First-principles data

Formula & Case & Functional & Shortest bond from adsorbate Al to surface Ru [Å] & Shortest bond from adsorbate Al to surface Al [Å] & Shortest bond from adsorbate N to surface Ru [Å] & Longest Al-C bond length within the adsorbate [Å] & Longest Al-N bond length within the adsorbate [Å] & Longest C-N bond length within the adsorbate [Å] \\
\hline
Al(Me-amd)(CH3) adsorbed on Al/Ru-terminated RuAl(110) & Me-amd: N,N'-dimethylacetamidinate & rev-vdW-DF2 & 2.51 & 3.01 & 2.30 & 2.43 & 2.03 & 1.47 \\